First-principles data

SG4 gives NaCdAs (Pnma, No. 62) a calculated band gap of 0.00 eV.

HSE predicts that WCo (10-10) (R-3m, No. 166) (6.2 Å film) has a calculated band gap of 0.00 eV.

r²SCAN gives ordered In₀.₆Al₀.₃Ga₀.₁P₀.₂As₀.₈ (C2, No. 5) a calculated band gap of 0.89 eV.

HSE gives Cs₅HF₄ (I4/m, No. 87) a calculated band gap of 4.51 eV.